According to r²SCAN+rVV10, a slab model of the tetragonal HfO2 (101) surface (P42/nmc, free-standing, 3 cation layers) (indexed on a 3.6 × 3.6 × 5.2 Å cell, bare) (remark: not checked against measurements) has a ⟨d_bond⟩ in cation layer 1 from the surface (both faces averaged) of 2.157 angstrom and a ⟨d_bond⟩ in cation layer 2 from the surface (both faces averaged) of 2.152 angstrom.
At the r²SCAN+rVV10 level, a free-standing (101) slab of nonpolar orthorhombic (Pbcn) ZrO2 with 3 cation layers (indexed on a 5.0 × 5.6 × 5.2 Å cell, bare) (remark: not checked against measurements; the Pbcn crystal isn't quite a minimum; the film left that phase as it relaxed, and what it became depends on the search) shows an average nearest-neighbour bond length in cation plane 1 starting from the higher-vacuum-level face of 2.004 angstrom, an average nearest-neighbour bond length in cation plane 2 starting from the higher-vacuum-level face of 2.102 angstrom and an average nearest-neighbour bond length in cation plane 3 starting from the higher-vacuum-level face of 2.117 angstrom.